r2SCAN+SOC gives the point defect As_Ge (4-fold site) in La2Rh4ZnGe3 (C222, #21) (1/9 substitution) (remark: doubtful: it includes the strain energy of another functional's geometry) a substitution energy of -0.50 eV. LDA predicts that a two-dimensional crystal of SbVS4 (P2/m, #10) (number of layers: 1) has a work function of 5.93 eV. HSE06 predicts that a (10-10) slab of CaZnO2 (P3121, #152) (6.3 Å thin film) has a computed smallest direct gap of 3.710 eV. LDA gives the point defect Ga_Cu in Pd6AuCu2Sn3 (Pmmm, #47) (25% Ga doping) a density of states within about 0.4 eV of the Fermi level of 0.435 states/eV per atom.